Calculated properties

Within SevenNet-0 (machine-learned potential), BrIK₂ (#123) is found to have an incompressibility of 15 GPa.

Within r²SCAN+D3(BJ), SSe₃W₂ (#12) is found to have a lattice parameter a of 26.43 Å, a length of lattice vector b of 3.266 Å, a cell length c of 5.652 Å, a calculated density of 8.854 g/cm3, an average nearest-neighbor distance of 2.466 Å and a cell angle beta (conventional cell) of 101.8 deg.

O₄SiTi (#65) was studied in SevenNet-l3i5 (machine-learned potential), where its G_VRH equals 134.2 GPa and its modulus of elasticity (Hill average) equals 335.2 GPa.

Within DFT (PBE), Hf2ZrV (Imm2) is found to have a density of states within about 0.2 eV of the Fermi energy of 1.377 states/eV per atom, a mean carrier speed at the Fermi energy of 2.224 10⁵ m/s, a spin polarisation of the electronic states near the Fermi level of -33.91 % and a maximum local spin moment of 1.445 μ_B.